[r²SCAN] AgAuGa in P-6m2: electric field gradient Vzz at Ag = -0.19 ×10²¹ V/m², electric field gradient Vzz at Au = 3.36 ×10²¹ V/m², EFG asymmetry parameter η at the Au site = 0.00, Au quadrupolar coupling constant CQ (absolute value) = 44.4 MHz, highest ν_NQR(Au) = 22.2 MHz